Computed values

Compound	Symmetry	System	Method	Remark	Result
aminated m-HfO₂(001) (3.8 μ-NH₂ and 3.8 μ-OH per nm²)	-	inhibitor layer of butanethiol (bound by BuSH + NH2* → C4H9S* + NH3), surface cell area 1.06 nm²	HSE06-D3(BJ)//r2SCAN+rVV10	r2SCAN+rVV10 missed its lab check on layers' densities and losses; the slab has a lower form	differential reaction energy per molecule between coverages of 0 and 0.9 nm⁻² -0.44 eV; differential reaction energy per molecule between coverages of 0.9 and 1.9 nm⁻² -0.57 eV; differential reaction energy per molecule between coverages of 1.9 and 2.8 nm⁻² -0.61 eV; differential reaction energy per molecule between coverages of 2.8 and 3.8 nm⁻² -0.70 eV
Mo(NH₂)F_ads → MoF_ads + NH₂_ads on Mo₂N(001) (β phase, Mo/N surface termination)	-	-	harmonic transition-state theory on rev-vdW-DF2	this method missed its lab check on barriers	log10 kf(200 °C) in s⁻¹ 3.5; log10 kf(300 °C) in s⁻¹ 5.3; log10 kf(400 °C) in s⁻¹ 6.6; log10 of the backward rate constant in site⁻¹ s⁻¹ at 300 °C and unit coverages 8.8
amorphous In-Ga-Zn-O (In:Ga:Zn = 3:1:2)	-	Ga atom (neighbours O at 1.83, 1.86 and 1.93 Å; H at 1.58 Å; nearest metal Zn at 2.98 Å; 1.58 Å from the defect) at interstitial H (charge -1; as H on metal; nearest metals Ga at 1.6 Å, In at 2.2 Å, Zn at 3.2 Å, Zn at 3.3 Å and Zn at 3.3 Å)	DFT-r2SCAN	such values missed their lab check; a learned potential made the glass; usually not the lowest form at this charge	⁷¹Ga QCC (C_Q) -21.1 MHz; η (EFG) 0.78
trivalent silicon defect bonded to three oxygen atoms near the SiO₂/Si(001) interface in model 4	-	3.8 Å into the amorphous SiO2 from interface 1, total charge 0, reaction: Si• + H2 → Si-H + H	HSE06 + transition-state theory with a kT/h prefactor	one path at one site in one model; this method missed its lab check	log10(kf/s⁻¹) with zero-point energy correction at 125 °C 9.3; log10(kf/s⁻¹) with zero-point energy correction at 400 °C 11.0
β-Si3N4(0001) with 6.0 NH2 and 6.0 NH per nm²	-	etch step (*N)2(*NH)Si(NH2) + HF(g) → (*N)2SiF(NH2)···*NH2 (HF adding across the Si-N back bond (to *NH), with a neighbouring group of the surface as the proton's relay), 1.50 nm² cell	r2SCAN+rVV10	-	ZPE correction to Ea (from the adsorbed state) 0.04 eV; ZPE correction to the transition-state energy (vs. separated reactants) 0.12 eV; zero-point correction to the adsorption energy before reaction 0.08 eV; zero-point correction to ΔEr, infinitely separated reactants to product 0.16 eV
4-layer stack of BN in Ab Bc Cb Bc stacking	-	registry given bottom first, anions in caps	optB86b-vdW	not checked against measurements	vdW gap d_vdW between layers 1 and 2 from the bottom (atomic plane to atomic plane) 3.259 Å; vdW gap d_vdW between layers 2 and 3 from the bottom (atomic plane to atomic plane) 3.264 Å; vdW gap d_vdW between layers 3 and 4 from the bottom (atomic plane to atomic plane) 3.271 Å
adsorbed SiHI₂ on Si-terminated C54-TiSi₂(111)	-	-	rev-vdW-DF2	-	shortest I-Si distance (adsorbate I, surface Si) 2.99 Å; shortest Si-Ti distance (adsorbate Si, surface Ti) 2.56 Å; shortest Si-Si bond length at the adsorbate/surface interface 2.77 Å; longest I–Si bond in the adsorbed species 2.64 Å; internal Si-H bond length of the adsorbate 1.50 Å
SiOCH, modeled as methylated amorphous SiO₂ with 2.8 Si-CH₃ and 1.4 OH per nm²	-	hexafluoroacetylacetone (enol) adsorbed, surface cell area 1.45 nm²	transition-state theory on optB88-vdW//r2SCAN+rVV10	not checked against measurements; one patch of a glass that a learned potential made; the slab may have a lower form	molecular desorption activation energy from the local Arrhenius slope at 250 °C 0.91 eV; log10 of the molecular desorption rate constant in s⁻¹ at 150 °C 7.3; log10 of the molecular desorption rate constant in s⁻¹ at 250 °C 9.4; log10 of the molecular desorption rate constant in s⁻¹ at 350 °C 10.8; log10 of the molecular desorption rate constant in s⁻¹ at 450 °C 11.8
NbAs	I41md	free-standing 0.61 nm diameter [110] nanowire, 8 atoms per repeat, as Nb4As4, 300 K, current along the wire	RPBE on rescaled r2SCAN geometries	not checked against measurements; partly reconstructed from the ideal cut	ballistic Landauer conductance 3.00 G₀; area-specific ballistic conductance G_bal/A 0.792 ×10¹⁵ S/m²; area-normalized ballistic conductance relative to bulk 13.2; conductivity ratio σ/σ_bulk assuming equal, constant relaxation times 25.8
the reaction PH2* → PH* + H* on Al/Rh-terminated RhAl(110)	-	-	RPBE//rev-vdW-DF2	-	transition-state energy relative to the adsorbed reactant 0.46 eV
gas-phase dissociation AlCl3(SMe2)⁻ (in loosely held pieces) → AlCl2(SMe2)⁻ (as loosely held pieces) + Cl	-	-	ωB97M-V//ωB97X-D3(BJ)	not checked against measurements	dissociation energy at 0 K 4.61 eV
Si	-	defect pair of the Mn interstitial and a B substitutional, charge 0, spin 2, about Cs symmetry, nucleus: Si with 4 Si at 2.35 to 2.42 Å and 1 Mn at 2.81 Å, 2.81 Å from the atom with the most spin, mean of 2 alike	DD-PBE0 on HSE06 geometries	the isotropic part lacks core polarization	isotropic hyperfine constant a(²⁹Si) -4.61 MHz; anisotropic HF interaction constant b for ²⁹Si (defined by A∥ = a + 2b) 0.28 MHz
β-Ga₂O₃	C2/m, no. 12	defect pair of a Ga vacancy and F incorporated on the O sublattice, charge 0, spin 1, on the Ga site with 4 O at a mean 1.84 Å and the O site with 3 Ga at a mean 1.91 Å, about C1 symmetry, nucleus: O with 3 Ga at 1.87 to 2.01 Å, 3.18 Å from the atom with the most spin	r2SCAN on HSE06 geometries	in a test radical the isotropic part was over 25% off the all-electron value	isotropic ¹⁷O HFCC -38.4 MHz; b(¹⁷O) in A∥ = a + 2b -38.6 MHz
gaseous MoI4	-	name: molybdenum tetraiodide	r2SCAN-D4//ωB97X-D3(BJ)	the singlet is spin-contaminated, so the true gap is probably about twice this	singlet–triplet splitting ΔEST (singlet minus triplet, no ZPE) 0.38 eV
Be-substituted wurtzite ZnO (50% cation-site substitution)	-	σ = 0, monodomain, single SQS configuration, Zn₂₄Be₂₄O₄₈	DFT-r2SCAN	the same calculation in r2SCAN+rVV10 missed its lab check; functionals disagree widely	d33 piezoelectric coefficient 4.1 pm/V; d33,f with in-plane substrate clamping, along c 2.00 pm/V
atomic H adsorbed on bare α-Al₂O₃(11̄02)	-	adsorbate surface density 0.82 × 10¹⁸ m⁻²	ωB97M-V//r2SCAN+rVV10	not checked against measurements	Ead (negative values indicate attraction to the surface) -0.53 eV; adsorption energy referenced to half a gas-phase H₂ molecule 1.82 eV